Simulation summary

## loss of one Cl atom from adsorbed SiCl2F2 to the surface, forming SiClF2* and Cl*, on Si-terminated NiSi2(111)
r2SCAN+rVV10//rev-vdW-DF2 results
remark: the same calculation in rev-vdW-DF2 missed its lab check
forward barrier Ea,fwd, referenced to the adsorbed reactant: 0.74 eV
energy of the activated complex relative to the reactant in the gas phase: 0.40 eV

## CH2(a) → CH(a) + H(a) on the Rh(211) facet
optB88-vdW//rev-vdW-DF2 results
remark: the same calculation in rev-vdW-DF2 missed its lab check
forward barrier Ea,fwd, referenced to the adsorbed reactant: 0.33 eV

## splitting of SiHOC(CH3)(CHC(CH3)(O))* on Ru(0001) into co-product adsorbates acetylacetonate (acac*) and SiH*, acac: acetylacetonate
RPBE//rev-vdW-DF2 results
forward barrier Ea,fwd, referenced to the adsorbed reactant: 0.38 eV

## reaction C6H6* → cyclo[CCHCHCHCHCH]* + H* on Mo/N-terminated β-Mo2N(001)
rev-vdW-DF2 results
remark: this method missed its lab check
forward barrier Ea,fwd, referenced to the adsorbed reactant: 1.15 eV
energy of the activated complex relative to the reactant in the gas phase: -1.40 eV